Calculated properties

Crystal  Case  Functional  Remark  Result
slab model of the monoclinic HfO₂ (010) surface (P21/c, free-standing, 6 cation layers)  pristine surface, (2×1) cell  r2SCAN+rVV10  not checked against measurements  surface formation energy (mean of both faces) 1.79 J/m2; energy measured from that of the bulk P21/c monoclinic structure 492.0 meV per cation; absolute difference in E_vac between the top and bottom surfaces 0.00 eV
slab model of the monoclinic ZrO₂ (011) surface (P21/c, free-standing, 8 cation layers)  NH₃ adsorbed on both faces, 3 per 38 Å² on each  LDA on r2SCAN+rVV10 geometries  not checked against measurements  surface formation energy (mean of both faces, relative to the crystal and free NH3 at 0 K) -0.01 J/m2; energy with respect to the bulk monoclinic (P21/c) phase and isolated NH₃ at 0 K -2.2 meV per cation; adsorption energy per NH₃ relative to the bare film (negative if favorable) -1.339 eV
slab model of the monoclinic Hf₀.₅Zr₀.₅O₂ (-111) surface (P21/c, free-standing, 2 cation layers)  alternating Hf/Zr atomic layers, clean surfaces  PBEsol on r2SCAN+rVV10 geometries  not checked against measurements  surface formation energy (mean of both faces) 1.10 J/m2; energy measured from that of the bulk P21/c monoclinic structure 753.8 meV per cation; absolute difference in E_vac between the top and bottom surfaces 0.05 eV